We ran hybrid DFT (HSE06) on polar orthorhombic (Pca21) HfO2 with Ca on 6.25% of the cation sites and Ta on 12.5% of the cation sites (zero stress, single Hf26Ta4Ca2O64 SQS, single domain, axis 1 ∥ long axis, axis 3 ∥ P (fluorite reference)) (remark: not checked against measurements) and found that its elastic stiffness constant C11 is 322 GPa, its elastic stiffness constant C22 is 402 GPa, its elastic stiffness constant C33 is 399 GPa, its elastic stiffness constant C23 is 130 GPa, its elastic stiffness constant C13 is 96 GPa and its elastic stiffness constant C12 is 124 GPa.
When the gas-phase dissociation La(allyl)3 → La(allyl)2 + allyl is calculated with r²SCAN-D4//ωB97X-D3(BJ) (remark: not checked against measurements), the bond cleavage energy at 0 K is 2.73 eV.
We ran optB88-vdW//rev-vdW-DF2 on the reaction SiI3OCH3* → SiI2OCH3* + I* on Si-terminated NbSi2(10-12) precovered with 11.7 O per nm² (1.53 nm² cell) (remark: the same calculation in rev-vdW-DF2 missed its lab check on clean surfaces' barriers; the surface itself rearranges; the layer has a lower arrangement that the search missed; the layer rearranges into a higher form than its reference, and a lower one may exist; may include a further rebuilding of the surface) and found that its activation barrier relative to the adsorbed reactant is 0.51 eV.
When the band of the free O-H stretch of hydrogen-bonded OH2 bonded to Y (one mode per cell) at the reacting site before the step Y-O-H* + HfCl4 → Y-O-HfCl3* + HCl (earlier: YCp3 binds at O-H and loses Cp as CpH, then H2O replaces the grafted group's Cp with OH, releasing CpH (twice)) on alpha-cristobalite SiO2 (101) surface carrying 4.9 × 10¹⁴ single silanols/cm² (cell area 1.6 nm²) is calculated with r²SCAN+rVV10 (remark: such values missed their lab check in r2SCAN+rVV10; one OH had gained or lost an atom beforehand, which the equation doesn't show; noisy force constants), the wave number (harmonic) is 3804 1/cm and the harmonic wavenumber after deuteration (H → D) is 2771 1/cm.
We ran rev-vdW-DF2 on CH3-precovered Ru(0001) (5.9 CH3 per nm²) with adsorbed N2O (surface cell area 1.02 nm²) (remark: this method missed its lab check on clean surfaces; an adsorbed state may be short-lived) and found that its E_ads − E_ads(clean surface), positive if weaker is 0.12 eV.
When a Ga atom (bonded to 4 O; 2.32 Å from the defect) at interstitial H (charge -1; as a hydroxyl; nearest metals Ga at 2.3 Å, Ga at 2.4 Å, In at 2.7 Å, In at 2.8 Å and In at 3.0 Å) in a-InGaZnO (In:Ga:Zn = 2:3:1) is calculated with HSE06 on r²SCAN geometries (remark: such values missed their lab check; a learned potential made the glass; metals trap two of the electrons, and in HSE06 such forms are almost never as stable as charge +1; includes a lasting rearrangement of the glass), the C_Q(⁷¹Ga) is 7.9 MHz.
We ran hybrid DFT (HSE06) on Ir_Ga in beta-Ga2O3 (space group C2/m, #12) (charge +1, spin 1/2, on the Ga site with 6 O at a mean 2.00 Å, about Cs symmetry, nucleus: Ga with 6 O at 1.92 to 2.10 Å, 3.1 Å from the atom with the most spin, mean of 2 alike) (remark: the isotropic part lacks core polarization) and found that its smallest-magnitude principal value of the ⁶⁹Ga hyperfine tensor is -8.39 MHz, its middle principal value of A(⁶⁹Ga) by magnitude is -9.57 MHz and its principal value of A(⁶⁹Ga) with the greatest magnitude is -9.73 MHz.
When NaCl-type GaN with 25% Zn and 25% Sn substitution on the cation sublattice (σ = 0, single SQS configuration, Ga24Zn12Sn12N48) is calculated with r²SCAN+rVV10 (remark: not checked against measurements), the lattice constant a is 4.357 Å.